When V2B3(131) surface in Cmcm is calculated with r²SCAN, the WF is 4.68 eV. We ran r²SCAN on rock-salt LiBr in Fm-3m and found that its shear modulus of elasticity is 19 GPa and its Young's modulus E is 46 GPa. In the lab, it shows a shear modulus of 15.02 GPa (NaCl structure, polycrystal, 298 K, Voigt-Reuss-Hill average of single-crystal constants, from single-crystal elastic constants) and a Young's modulus of 37.67 GPa (NaCl structure, polycrystal, 298 K, Voigt-Reuss-Hill average of single-crystal constants, from single-crystal elastic constants). We ran r²SCAN on the hydrogen interstitial in NiCo14 in P42/mnm and found that its Eb of one added H atom is -0.55 eV, its volume occupied by a single inserted H atom is 2.3 Å3, its ΔM_tot of the cell on adding one H atom is -0.16 μ_B and its decrease in total magnetic moment on adding one H atom is 0.16 μ_B. We ran r²SCAN on Cu72SnSi23 in P-6m2 and found that its density is 7.86 g cm⁻³, its energy relative to competing phases is 31 meV/atom, its cohesion energy is 4.12 eV per atom and its density of states at the Fermi level is 0.26 per eV per atom.